First-principles data

Compound; Case; Functional; Remark; Net spin on the atom (in its Voronoi cell) [electrons]
Si (elemental silicon); Rh interstitial (Rh_i), charge 0, spin 1/2, about C2v symmetry, nucleus: Si with 4 Si at 2.32 to 2.40 Å and 1 Rh at 2.41 Å, 2.41 Å from the atom with the most spin, mean of 2 alike; PBEsol on HSE06 geometries; "not a gapped ground state in this method; sensitive to the k-mesh"; 0.054